Computed values

With r²SCAN+rVV10, we obtain for the band of the bend of SiH bonded to Ge and two Si (2 modes per cell) at the reacting site after the step SiH3CH3(g) → SiH2CH3* + H* (at the two atoms of one dimer (bare Si and bare Ge)) on Si(001)-2×1 surface without adsorbates (cell area 2.4 nm²) (remark: not checked against measurements; this method's intensities are noisy on Si and Ge, and weak ones by twofold or more; the product may have lower forms) an infrared intensity (per cell, field normal to the surface) of 0.6 km/mol.
Calculations on the band of the torsion of OH bonded to Si (mixed with the bend of OH bonded to Hf; 2 modes per cell) at the reacting site after the step Hf-O-H* + SiCl4 → Hf-O-SiCl3* + HCl (earlier: HfCl4 binds at O-H and loses Cl as HCl, then H2O replaces the grafted group's Cl with OH, releasing HCl (three times)) on α-cristobalite SiO2(101) slab bearing 4.9 single silanols (≡Si-OH) per square nanometer of surface (cell area 1.6 nm²) with DFT-PBEsol (remark: not checked against measurements; a dipole slope is far from the other methods'; the product may have lower forms; rough, from few k-points) yield an infrared intensity (per cell, summed over both in-plane directions) of 190 km/mol.